Sc₆NiTe₂ in P6̄2m, hexagonal, -1.6% uniaxial strain along [11-20]; PET-OMat-S (machine-learned potential); average volume per atom 21.7 Å³ per atom